compound; symmetry; case; functional; remark; result; measured
Ga2Al3PAs4; Imm2; same cell size and shape as In2Al3PAs4; r2SCAN; -; hole effective mass mh* harmonically averaged over directions 0.199 m_0; -
C10H10F6IN2P; C2/m; (100) biaxial strain, ε = -0.5%; HSE06+D3(BJ); doubtful; hole effective mass mh* harmonically averaged over directions 1.610 m_0; -
HgBeS2; R3m; -; PBEsol+D3(BJ); -; hole effective mass mh* harmonically averaged over directions 0.343 m_0; -
C16H24Cl4CuN2; C2; -; LDA; doubtful; hole effective mass mh* harmonically averaged over directions 8.667 m_0; -
NaAg3HfTe4; P-43m; under uniaxial strain of +2.4% in the [001] direction; AK13; -; hole effective mass mh* harmonically averaged over directions 0.759 m_0; -
PbMg2SeTe2; P3m1; under 2 GPa; PBEsol; -; hole effective mass mh* harmonically averaged over directions 0.983 m_0; -
Li2MgSiS4; I-4; -; r2SCAN; doubtful; hole effective mass mh* harmonically averaged over directions 1.411 m_0; -
InGaZnO4; R3m; -; PBEsol+D3; doubtful; hole effective mass mh* harmonically averaged over directions 1.089 m_0; -
C16H28CuN2O2; C2/c; -; HSE06+D3(BJ); doubtful; hole effective mass mh* harmonically averaged over directions 5.741 m_0; -
87R-silicon carbide; -; (0001) biaxial strain, ε = +2.4%; mBEEF; doubtful: the result may have an error that comes from the set-up or the analysis; hole effective mass mh* harmonically averaged over directions 0.509 m_0; unstrained SiC (α, P63mc): hole mass 1 m_e (weighted average)
K4TaNb3N8; P-4; -; PBEsol; -; "hole effective mass mh* harmonically averaged over directions 0.962 m_0; median optical transition energy 4.664 eV"; -
Rb2ZnSnTe4; I-42m; -; PBEsol+U; -; hole effective mass mh* harmonically averaged over directions 0.677 m_0; -
Cs2TiCl4IBr; I4mm; -; PBEsol; -; hole effective mass mh* harmonically averaged over directions 0.902 m_0; -
ZnAl4As4Se; R3m; -; PBEsol; -; "hole effective mass mh* harmonically averaged over directions 0.283 m_0; isotropic shear modulus μ (Hill approximation) 37.25 GPa; Young's modulus E in the Hill approximation 94.97 GPa; C11 127.5 GPa; C12 45.50 GPa"; -
AuInGeSe2S2; C2; +1.6% uniaxial strain along [100], other dimensions held; LDA; doubtful; hole effective mass mh* harmonically averaged over directions 1.263 m_0; -
Na2TlAsO4; I-42m; same cell size and shape as Na2TlPO4; PBEsol; -; "hole effective mass mh* harmonically averaged over directions 1.351 m_0; C11 127.3 GPa; C12 59.11 GPa; C13 55.52 GPa; C33 65.46 GPa"; -
Y2Si2O7 (yttrium disilicate); Fd-3m; +1% [110] uniaxial strain, lateral dimensions fixed; mTASK; doubtful; hole effective mass mh* harmonically averaged over directions 1.589 m_0; -
Ca2MnO3; Immm; -; LDA; doubtful; hole effective mass mh* harmonically averaged over directions 6.797 m_0; -
Zn3STe2; Imm2; -; r2SCAN; -; hole effective mass mh* harmonically averaged over directions 0.268 m_0; -
HfTiFe3Sb2; Cm; ordered, space group Cm; r2SCAN; -; "hole effective mass mh* harmonically averaged over directions 0.571 m_0; total-energy difference E − E(ordered R3m) 10.89 meV/atom"; -
Li2BaPH; Cmcm; -; r2SCAN+rVV10; -; hole effective mass mh* harmonically averaged over directions 0.432 m_0; -
C2H6Br5SeTa; Cmc21; (100) biaxial strain, ε = +1.6%; r2SCAN+rVV10; -; "hole effective mass mh* harmonically averaged over directions 2.908 m_0; ΔE vs. the undeformed cell 0.638 meV/atom; mean in-plane stress (negative in compression) 0.319 GPa"; -
CaCdAs; C2/m; -; r2SCAN; -; "hole effective mass mh* harmonically averaged over directions 0.581 m_0; isotropic shear modulus μ (Hill approximation) 26.21 GPa; Young's modulus E in the Hill approximation 66.82 GPa; polycrystalline Poisson's ratio ν (Hill average) 0.275; polycrystalline longitudinal elastic wave velocity vl 4.154 km s⁻¹"; -
chalcopyrite copper aluminum ditelluride; -; under uniaxial strain of -2.25% in the [001] direction; PBEsol+D3; -; hole effective mass mh* harmonically averaged over directions 0.250 m_0; -
NaInHfF6; P312; +3% biaxial (10-10) strain at constant perpendicular cell length; AK13; -; hole effective mass mh* harmonically averaged over directions 2.307 m_0; -
La4Cu4O4SSe3; P4mm; +1.6% uniaxial strain along [110]; r2SCAN; -; "hole effective mass mh* harmonically averaged over directions 0.724 m_0; ΔE vs. the undeformed cell 1.871 meV/atom; uniaxial stress (+ tensile, − compressive) 2.161 GPa"; -
HfZr3GeO10; R3m; -; r2SCAN; -; hole effective mass mh* harmonically averaged over directions 1.517 m_0; -
BaBiSe2F; P4/nmm; -; r2SCAN; -; "hole effective mass mh* harmonically averaged over directions 0.316 m_0; median optical transition energy 2.147 eV"; -
Sn2PtS6; C2/m; -; r2SCAN+D3(BJ); -; hole effective mass mh* harmonically averaged over directions 0.843 m_0; -
W3CrO12; Cm; under 5 GPa; rev-vdW-DF2; doubtful; hole effective mass mh* harmonically averaged over directions 1.595 m_0; -
Cs4Ca2Cl4IBr3; Amm2; under uniaxial strain of +1% in the [010] direction; PBEsol; doubtful; hole effective mass mh* harmonically averaged over directions 1.558 m_0; -
InAlPAs; Pmm2; -; AM05; -; hole effective mass mh* harmonically averaged over directions 0.188 m_0; -